Calculated properties

- Cu2Ga2TeS3 (space group C2): HSE06 average volume per atom 20.9 Å3/atom
- Cu2 S3 Se1 Si1 Zn1 (space group Cm): PBEsol bulk elastic modulus 87 GPa
- Ta1 W3 (space group Immm), +1% biaxial strain parallel to (001): PBEsol average volume per atom 16.3 Å3/atom
- SrMg2P2 (space group P-3m1): PBEsol elastic tensor component C33 101.7 GPa, elastic tensor component C44 48.25 GPa, ν (Hill average) 0.203, v_L (polycrystal) 6.296 km s⁻¹, speed of sound (shear waves, polycrystal) 3.845 km s⁻¹, Debye temperature from elastic constants 446.1 K
- Ca1 O2 (space group C2/c): PET-MAD-S 1.6 (machine-learned potential) total energy with respect to the Immm structure -20.62 meV/atom
- Mn3 Pb1 (space group P63/mmc): PBEsol (remark: without LO-TO splitting) highest optical phonon frequency at Γ 252 cm^-1
- In1 Mg3 N1 (space group Pm-3m): LDA bulk elastic modulus 79 GPa
- As1 In5 N1 P2 Sb1 (space group Cm): mTASK N(E) within ~0.4 eV of E_F 0.037 states/eV per atom
- Au1 Ni1 Ta2 (space group P4mm): HSE06 (remark: doubtful: it includes the strain energy of another functional's geometry) heat of formation -0.17 eV atom⁻¹
- Al2 N1 P1 (space group R3m): PET-OMat-S (machine-learned potential) (remark: without LO-TO splitting) highest optical phonon frequency at Γ 691 cm^-1
- Al1 As4 Ga5 Sb2 (space group Pmm2): MACE-MPA-0 (machine-learned potential) G_VRH 28.74 GPa, polycrystalline Young's modulus (Hill) 73.67 GPa, ν (Hill average) 0.282, hardness (Vickers, empirical estimate) 4.340 GPa, v_L (polycrystal) 4.355 km s⁻¹, speed of sound (shear waves, polycrystal) 2.401 km s⁻¹
- La1 O3 Y1 (space group P-3m1), uniaxial strain ε = -1% along [0001]: r2SCAN average volume per atom 14.9 Å3/atom
- Sc3CuO6 (space group P-1): LDA average volume per atom 10.4 Å3/atom
- La1 Ni1 P2 Pd1 (space group I-4m2): MACE-MPA-0 (machine-learned potential) lowest optical phonon frequency at Γ (imaginary shown as negative) 54.37 cm^-1
- Ba1 In1 O1 Sr2 (space group P4/mmm): SOGGA bulk elastic modulus 40 GPa
- Ga1 Y2 Zn6 (space group P-3m1): PBEsol calculated bandgap 0.00 eV
- Ca1 Mg1 Se2 (space group R-3m): GLLB-SC calculated bandgap 4.47 eV
- Al2 Ga1 Sb3 (space group P3m1), at p = 4 GPa: evGW0@r²SCAN calculated bandgap 1.51 eV
- Cd1 Na1 O4 P1 (space group I-4): r2SCAN unit-cell parameter a 5.319 Å, c 7.623 Å, crystallographic density D_x 3.548 g cm⁻³, mean distance to the closest neighbouring atom 1.741 Å
- Hf1 S2 (space group Pbcn): MS-B86bl average volume per atom 22.2 Å3/atom
- Ag3 Cu2 In1 Sn2 (space group Amm2): PBEsol heat of formation 0.07 eV atom⁻¹
- Co4 Sc1 Zn1 (space group F-43m), uniaxial strain ε = +1.5% along [111]: r2SCAN N(E) within ~0.2 eV of E_F 0.958 states/eV per atom, spin polarization near E_F -53.56 %, maximum spin magnetic moment on a single atom 1.757 μB, E_strain 1.094 meV/atom, σ_uniaxial (tensile > 0) 1.999 GPa
- Cl1 F5 Pb2 (space group I4mm): HSE06 hole effective mass m_h* harmonically averaged over directions 0.765 m_e
- Al1 In2 N3 (space group P3m1), -1% biaxial strain parallel to (0001): r2SCAN calculated bandgap 0.67 eV